ZrHf4Co (space group P4/mmm), -1.2% uniaxial strain along [001] / DFT (PBEsol) / average volume per atom: 19.3 Å^3/atom
monoclinic ZnN6 (space group #14) / rev-vdW-DF2 (remark: doubtful) / effective mass of electrons: 5.68 m_0
tetragonal Hg4Cu3 (space group #139) / PET-MAD-S 1.6 (machine-learned potential) / enthalpy of formation: 0.17 eV per atom
Pb2Mg3SnS6 (space group P3m1) / DFT (r2SCAN) / average volume per atom: 21.7 Å^3/atom
rhombohedral In3Ga4Sb4As3 (space group #160) / SG4 / average volume per atom: 28.4 Å^3/atom
TiW7 (space group P4/mmm) / EAM (force field) / average volume per atom: 16.0 Å^3/atom
tetragonal Zr4CuNi (space group #97) / EAM (force field) / compression modulus: 119 GPa
tetragonal CdNbPt2 (space group #123), keeping the MgNbPt2 lattice / DFT (LDA) (remark: doubtful) / Fermi velocity averaged over the Fermi surface: 5.775 10⁵ m/s